DFT results

When a lone Ti adatom at a step of Ta(110) whose edge runs along a close-packed row is calculated with PBEsol (remark: functionals disagree on its spin), the distance to the closest Ta atom at the foot of the step is 2.59 Å, the Bader partial charge at the base of the step is 0.54 e and the absolute Hirshfeld spin magnetic moment at the base of the step is 0.00 μ_B.
We ran rev-vdW-DF2 on a lone Os atom on otherwise adsorbate-free θ-TaN(0001) with Ta as the outermost layer and found that its adatom–Ta bond length (shortest) at the lowest-barrier diffusion transition state is 2.41 Å, its saddle-point height over the outermost atom of the clean surface, lowest-energy hopping path is 1.84 Å, its Bader charge at the saddle point of the lowest-barrier hop is -1.04 e and its magnitude of the Hirshfeld atomic spin population N↑ − N↓ of the adatom at the easiest hop's saddle point is 0.00 μ_B.